Rh<sub>3</sub>Cu (space group No. 123) was studied in r²SCAN, where its volume per atom equals 13.3 Å³ per atom.